Computed values

With optB88-vdW, we obtain for a neutral Rh vacancy (site 1 of 3) in Ti4Rh5Cu (P4/mmm) (40-atom cell, from the pure elements) (remark: doubtful: it includes the strain energy of another functional's geometry) a formation energy of 1.91 eV. With r2SCAN+rVV10, we obtain for the neutral Se vacancy (site 2 of 2) in ordered BaS0.25Se0.75 (R-3m) (32-atom cell, from the pure elements) a formation energy of 5.08 eV. Calculations on the neutral Sc vacancy in ScTaO4 (P2/m) (24-atom cell, from the pure elements) with HSE06+D3(BJ) (remark: doubtful: it includes the strain energy of another functional's geometry) yield a formation energy of 15.50 eV. With GGA-PBEsol, we obtain for the neutral Pd vacancy (site 3 of 3) in Ca4RhPd3 (P4/mmm) (32-atom cell, from the pure elements) a formation energy of 0.86 eV.